Crystal	Space group	Case	measured	Theory	Remark	Result
monoclinic Sr₂Sn₃O₈	C2/m	-	-	HSE06 hybrid DFT	-	theoretical Eg 4.1 eV
MoGe2	P6222	(0001) surface, 11.2 Å film	-	DFT-LDA	doubtful: it includes the strain energy of another functional's geometry	surface energy per unit area 1.7 J m-2
rhombohedral PbRu₂ZrO₆	R3	neutral Pb monovacancy (V_Pb), supercell of 40 atoms	-	HSE12s	-	total magnetization of the cell 10 Bohr magnetons; max. atomic spin moment ms 1.388 Bohr magnetons
hexagonal SmPdP	P6₃/mmc	-	a = 4.198, c = 7.576 Å (Ni2In type)	DFT (PBEsol)	-	cell length a 4.132 Å; c lattice constant 7.921 Å
tetragonal HfTa₄Si₃	I4/mcm	-	-	PET-OMat-S (machine-learned potential)	-	Voigt–Reuss–Hill shear modulus 103.0 GPa; polycrystalline Young's modulus (Hill) 262.0 GPa; C11 384.0 GPa; C12 111.5 GPa; C13 116.9 GPa; C33 275.7 GPa
ZrTiAs	-	(100)-oriented film, t ≈ 8 Å, outermost Ti atoms replaced with Sc	-	DFT (PBEsol)	-	magnetization M 0.1 Bohr magnetons per atom
chalcopyrite ZnSiAs₂	-	substitutional Mg impurity at the Zn site (Mg_Zn), 1 in every 10 substituted	-	PET-MAD-S 1.6 (machine-learned potential)	-	substitution energy -0.4 eV
triclinic NbSe₂Cl₂	P1̄	nanosheet, 2L	-	HSE12s	-	conduction band minimum below the vacuum level 3.9 eV
tetragonal CaFeNiSi₂(100) surface	I4̄m2	9.7 Å thick film	-	DFT (PBEsol)	-	magnetization M 0.2 Bohr magnetons per atom
rhombohedral KVS₂O₈	R3̄	neutral O monovacancy (v_O) (4-fold site), relative to the pure elements, supercell of 36 atoms	-	r2SCAN meta-GGA	doubtful: it includes the strain energy of another functional's geometry	formation enthalpy 2.7 eV
monoclinic Hf₂TiCu₄Si₄	C2/m	neutral Cu-on-Si antisite defect (Cu_Si) (next to 6 Cu, 2 Hf and 1 Ti), relative to the pure elements, supercell of 33 atoms	-	HSE06 hybrid DFT	doubtful: it includes the strain energy of another functional's geometry	formation enthalpy 0.9 eV
In6Ga6PN9As2	P3m1	far pair	-	DFT (PBEsol)	-	pairwise interaction energy ΔE_int (positive = repulsive) 0.384 eV
monoclinic NbP₂(010) surface	C2/m	8.1 Å thick film	-	r2SCAN meta-GGA	-	surface energy per unit area 1.9 J m-2
CuAl2-type Cr₂B	-	substitutional Sb impurity at the Cr site (Sb_Cr), 1 in every 16 substituted	-	DFT (PBEsol)	-	average DOS within approximately ±0.4 eV of the Fermi level 0.799 states/eV per atom
Rb₄BeP₂	-	(112̄0)-oriented film, around 9 Å in thickness, indices relative to the ordered structure's axes, outermost Be exchanged for Mg	-	DFT (PBEsol)	-	IP 2.8 eV
tetragonal Cs₂KMoBr₄Cl₂	I4/mmm	-	-	HSE06 hybrid DFT	doubtful: the cell and its end members may not have kept one structure	mixing energy relative to Cs₂KMoBr₆ and Cs₂KMoCl₆ in the Fm3̄m structure 2.114 meV atom⁻¹